Computed values

Calculations on Si9C7 [No. 156] with r2SCAN+rVV10 (remark: doubtful: the cell's symmetry or starting geometry may have kept it from a lower structure) yield an atomic volume of 11.3 A^3/atom.
With DFT-LDA, we obtain for TiRuRhTl [No. 216] a density of states within about 0.2 eV of the Fermi energy of 0.185 states/eV per atom, a ⟨vF⟩ of 3.545 10⁵ m/s, a G_Hill of 73.95 GPa, a modulus of elasticity (Hill average) of 199.2 GPa, an elastic modulus C11 of 294.7 GPa and an elastic modulus C12 of 177.2 GPa.
Calculations on ordered Mo0.25W0.75Te2 [No. 44] (+2% (010) biaxial strain, out-of-plane dimension fixed) with rev-vdW-DF2 (remark: doubtful) yield a hole effective mass (harmonic mean over directions) of 1.240 m₀.
With MACE-MPA-0 (machine-learned potential), we obtain for Ag4CoAl5 [No. 123] (remark: without LO-TO splitting) a highest Γ-point phonon frequency of 335 cm⁻¹.